Calculated properties

- Si-O hydrolysis step in acidic wet etching of SiGe (modeled by the SiH(GeH3)2-OH cluster) with aqueous H3O⁺, 3 additional explicit water molecules, 1 M etchant, associative mechanism: PBE0-D3(BJ)/SMD//B3LYP-D4 (remark: this method missed its lab check; probably too high, as the hydronium must stay beside the bond) Gibbs free energy barrier at 25 °C (largest rise from the reactants or any preceding minimum) 55.8 kJ mol⁻¹, per-bond log10 TST rate (rate in s⁻¹) for 1 M etchant at T = 25 °C 3.0
- aqueous Al-As scission with OH⁻ as the etching species (Al(OH)2(H2O)-AsH2 cluster for AlAs), 3 extra explicit H2O, [etchant] = 1 M, hydrolysis pathway: r2SCAN-D4/SMD//B3LYP-D4 (remark: this method missed its lab check; the metal has fewer neighbors than in many solids, so may react far more easily than its film; the metal may hold too few waters; ωB97M-V's barriers on metals are below measured ones) Gibbs free energy barrier at 25 °C (largest rise from the reactants or any preceding minimum) 20.5 kJ mol⁻¹, per-bond log10 TST rate (rate in s⁻¹) for 1 M etchant at T = 25 °C 9.2
- aqueous Si(OH)3-F + OH⁻ reaction (Si-F bond broken), 6 additional explicit H₂O, etchant at 1 mol L⁻¹, alternative pathway (associative) rather than the lowest found: r2SCAN-D4/SMD//B3LYP-D4 (remark: this method missed its lab check) Gibbs free energy barrier at 25 °C (largest rise from the reactants or any preceding minimum) 54.9 kJ mol⁻¹
- scission of the Si-N bond of Si(OH)3-NH2 (a Si3N4 model cluster) by HF2⁻ in aqueous solution, 1 additional explicit water molecule(s), 1 M etchant, competing associative route other than the lowest path found: ωB97M-V/C-PCM//B3LYP-D4 (remark: this method missed its lab check; with so few waters the barrier may be far off; ωB97M-V's Si-N barriers are far below those from measured etch rates) Gibbs free energy barrier at 25 °C (largest rise from the reactants or any preceding minimum) 57.5 kJ mol⁻¹
- hydrolysis of GeH2(OH)–SiH3 (a cluster mimicking SiGe) at the Ge–Si bond promoted by NH3(aq), 3 additional explicit H₂O, etchant at 1 mol L⁻¹, alternative pathway (associative) rather than the lowest found: r2SCAN-D4/SMD//B3LYP-D4 (remark: this method missed its lab check; ωB97M-V's barriers for Ge and SiGe are far above those from measured etch rates) Gibbs free energy barrier at 25 °C (largest rise from the reactants or any preceding minimum) 119.7 kJ mol⁻¹
- Si–H bond-breaking reaction of Si(OSiH3)2(SiH3)–H, a cluster model for native SiO_x on Si, with NH2O⁻(aq), 3 additional explicit water molecules, 1 M etchant, associative mechanism: ωB97M-V/SMD//B3LYP-D4 (remark: this method missed its lab check) Gibbs free energy barrier at 25 °C (largest rise from the reactants or any preceding minimum) 51.9 kJ mol⁻¹, per-bond log10 TST rate (rate in s⁻¹) for 1 M etchant at T = 25 °C 3.7, log k_2 (Eyring, per bond, k_2 in M⁻¹ s⁻¹, 25 °C, infinite dilution) 7.6
- the aqueous cleavage of the Si-N bond of Si(NH2)3-NH2 (a cluster model of silicon nitride) by H3PO4, 2 further explicit waters, etchant at 1 mol/L, associative path: PBE0-D3(BJ)/SMD//B3LYP-D4 (remark: this method missed its lab check; ωB97M-V's Si-N barriers are far below those from measured etch rates) Gibbs free energy barrier at 25 °C (largest rise from the reactants or any preceding minimum) 49.5 kJ mol⁻¹, per-bond log10 TST rate (rate in s⁻¹) for 1 M etchant at T = 25 °C 4.1
- acid hydrolysis of the Si–C bond in the low-k organosilicate cluster model Si(OH)3-CH3 by aqueous H3O⁺, microsolvated with 2 more H2O, 1 mol/L etchant, alternative to the lowest pathway located, D mechanism: PBE0-D3(BJ)/SMD//B3LYP-D4 (remark: this method missed its lab check; probably too high, as the hydronium must stay beside the bond) Gibbs free energy barrier at 25 °C (largest rise from the reactants or any preceding minimum) 161.5 kJ mol⁻¹
- the aqueous cleavage of the Ge-Si bond of GeH2(OH)-SiH3 (a cluster model of SiGe) by acid hydrolysis with H3O⁺, 3 further explicit waters, etchant at 1 mol/L, an alternative to the lowest path found, associative path: DLPNO-CCSD(T)/CBS//B3LYP-D4 plus ωB97M-V/SMD solvation (remark: this method missed its lab check; rough, as a constrained structure stands in for a saddle; probably too high, as the hydronium must stay beside the bond; ωB97M-V's barriers for Ge and SiGe are far above those from measured etch rates) Gibbs free energy barrier at 25 °C (largest rise from the reactants or any preceding minimum) 216.3 kJ mol⁻¹
- water attack on the Si-O linkage in the SiF3-OSiH3 cluster (a model of SiO2), assisted by acetic acid, in aqueous solution, 3 additional explicit H₂O, etchant at 1 mol L⁻¹, alternative pathway (associative) rather than the lowest found: PBE0-D3(BJ)/SMD//B3LYP-D4 (remark: this method missed its lab check; rough, as a constrained structure stands in for a saddle) Gibbs free energy barrier at 25 °C (largest rise from the reactants or any preceding minimum) 32.6 kJ mol⁻¹
- oxidation of the In–Sb bond in the InSb cluster model InCl2(H2O)-SbH2 by Br2 in aqueous solution, alternative to the lowest reaction path found, via single-step oxidation, 3 extra explicit waters, c(etchant) = 1 mol/L: ωB97M-V/SMD//B3LYP-D4 (remark: this method missed its lab check; the metal has fewer neighbors than in many solids, so may react far more easily than its film; the metal may hold too few waters; ωB97M-V's barriers on metals are below measured ones) Gibbs free energy barrier at 25 °C (largest rise from the reactants or any preceding minimum) 35.7 kJ mol⁻¹
- aqueous cleavage of the Sn-O bond of Sn(OH)3-OIn(OH)2(H2O) (a cluster model of an oxide of In, Ga, Zn or Sn, such as IGZO or ITO) by H2O2 (keeping its O-O bond), with 3 extra explicit water molecules and 1 M etchant, route where the new group first attaches to the metal: r2SCAN-D4/SMD//B3LYP-D4 (remark: this method missed its lab check; the metal has fewer neighbors than in many solids, so may react far more easily than its film; the metal may hold too few waters; ωB97M-V's barriers on metals are below measured ones; forms with a further bridge, which can be much lower, were left out) Gibbs free energy barrier at 25 °C (largest rise from the reactants or any preceding minimum) 51.0 kJ mol⁻¹, per-bond log10 TST rate (rate in s⁻¹) for 1 M etchant at T = 25 °C 3.9
- the aqueous cleavage of the In-N bond of In(OH)F(H2O)-NHIn(OH)2(H2O) (a cluster model of InN) by H2O2 (keeping its O-O bond), 3 further explicit waters, etchant at 1 mol/L, a path on which the metal first binds the new group: ωB97M-V/C-PCM//B3LYP-D4 (remark: this method missed its lab check; the metal has fewer neighbors than in many solids, so may react far more easily than its film; the metal may hold too few waters; ωB97M-V's barriers on metals are below measured ones; forms with a further bridge, which can be much lower, were left out) overall free-energy barrier ΔG‡ (25 °C, largest climb from the reactants or any earlier minimum, even an off-pathway one) 71.9 kJ mol⁻¹, per-bond log10 TST rate (rate in s⁻¹) for 1 M etchant at T = 25 °C 0.2
- aqueous Si-N bond scission in Si(NHSiH3)(NH2)2-NH2 (a cluster representing silicon nitride) by H3PO4 in the presence of H3O⁺, associative reaction path, 1 M etchant as a preformed complex, 3 added explicit waters: r2SCAN-D4/SMD//B3LYP-D4 (remark: this method missed its lab check; ωB97M-V's Si-N barriers are far below those from measured etch rates) overall free-energy barrier ΔG‡ (25 °C, largest climb from the reactants or any earlier minimum, even an off-pathway one) 36.6 kJ mol⁻¹, log10 of the Eyring rate constant per bond (s⁻¹) at 25 °C and 1 M preassociated etchant 6.4
- Si-Si bond of the silicon cluster model SiH3-SiH3 undergoing oxidation by Cl2 in aqueous solution, 3 extra explicit waters, c(etchant) = 1 mol/L, oxidation in one step: ωB97M-V/C-PCM//B3LYP-D4 (remark: this method missed its lab check) Gibbs free energy barrier at 25 °C (largest rise from the reactants or any preceding minimum) 101.3 kJ mol⁻¹, per-bond log10 TST rate (rate in s⁻¹) for 1 M etchant at T = 25 °C -5.0
- aqueous cleavage of the Si-O bond of Si(CH3)2-O in the ring Si(CH3)2O(SiH2O) (a cluster model of a low-k organosilicate) by HF with H3O⁺, associative reaction path, 1 M etchant as a preformed complex, 3 added explicit waters: LC-ωPBE-D3(BJ)/SMD//B3LYP-D4 (remark: this method missed its lab check) Gibbs free energy barrier at 25 °C (largest rise from the reactants or any preceding minimum) 43.2 kJ mol⁻¹, log10 of the Eyring rate constant per bond (s⁻¹) at 25 °C and 1 M preassociated etchant 5.2